Calculations on GaCo4 (space group I4/m) (ε_biax = -1.2% in the (001) plane) with DFT-PBEsol yield a strain component in the direction normal to (001) of 1.584 %.

Calculations on Cr2Ti3C2N3 (space group I4mm) with vdW-DF2 yield a magnetic moment per atom of 0.46 μ_B/atom.